* C₁₁H₆AgNO₄ (space group P1̄, no. 2): r2SCAN+rVV10 elastic modulus c11 21.6 GPa, elastic modulus c12 19.9 GPa, elastic modulus c13 10.2 GPa, elastic modulus c22 55.0 GPa, elastic modulus c23 21.5 GPa, elastic modulus c33 55.8 GPa
* Ag₂GeSbS₄ (space group Pmn2₁, no. 31): r2SCAN Fermi-level density of states 0.15 per eV per atom
* CaK₄Si₃O₉ (space group Ama2, no. 40): r2SCAN c-axis electron effective mass 0.49 m_0, conduction-band effective mass along b 0.49 m_0, me* along a 0.50 m_0
* Cr₂Ba₂FrF₁₁ (space group I4/mmm, no. 139): HSE06 computed energy band gap 5.88 eV